At the RPBE level, the rearranged defect that started as N on the Al site in Al$_3$Li (space group Pm$\bar{3}$m) (remark: not checked against measurements; a host atom left its site as it relaxed; may not be converged with the cell's size) shows a relative formation energy of N (most stable site = 0) under extreme Al-rich conditions, at which a native defect forms at no energy cost of 0.70 eV, a relative formation energy of N (most stable site = 0) under extreme Li-rich conditions, at which a native defect forms at no energy cost of 0.59 eV and a relative formation energy of N (most stable site = 0) at chemical potentials midway between the two limits of 0.64 eV.